TaNbSe [P4mm], P4mm order with 27% unlike pairs
functional: HSE03
remark: doubtful: it includes the strain energy of another functional's geometry
energy difference ΔE with respect to the P4mm arrangement having 54% dissimilar-atom pairs: 3.189 meV per atom